Simulation summary

Calculations on aqueous [MnF2(OH)(H2O)]⁻ (distorted tetrahedral, sextet) with ωB97M-V/SMD//B3LYP-D4 with no outer waters yield an intrinsic atomic orbital partial charge on manganese of 1.43 e, a mean IAO partial charge on the F ligands of -0.85 e, an IAO-derived charge of the aquo ligand of 0.07 e, an IAO partial charge of the OH ligand of -0.80 e, an IAO charge on the most positive H of 0.432 e and a Mn atomic spin density of 4.76.